Calculated properties

rev-vdW-DF2 predicts that substitutional Ni on the Pt site adjacent to a Se vacancy in freestanding single-layer 1T-PtSe2 has a most stable charge with Fermi level in mid gap of 0.00 e.